Computed values

We ran r²SCAN+rVV10 on Sr3TeO6 (space group P21/c) and found that its compression modulus is 117 GPa.
We ran DFT (r2SCAN) on orthorhombic RuLa<sub>2</sub>N<sub>3</sub> (space group Immm) and found that its compression modulus is 159 GPa.
When rhombohedral Ni<sub>3</sub>Se<sub>8</sub> (space group R-3) is calculated with DFT (PBEsol), the compression modulus is 73 GPa.
We ran DFT (r2SCAN) on YRuSn2 (space group Cmcm) and found that its compression modulus is 108 GPa.
We ran DFT (r2SCAN) on tetragonal In<sub>2</sub>Cu<sub>4</sub>Sr (space group I4/mcm) and found that its compression modulus is 77 GPa.
When Y7Zr8TaN16 (space group P-1) is calculated with DFT (r2SCAN), the compression modulus is 222 GPa.
When rhombohedral ordered Hf<sub>0.5</sub>Zr<sub>0.5</sub>N (space group R-3m) is calculated with DFT (LDA), the compression modulus is 292 GPa.
When tetragonal Th<sub>4</sub>SiS<sub>3</sub> (space group I4/mmm) is calculated with r²SCAN+rVV10, the compression modulus is 116 GPa.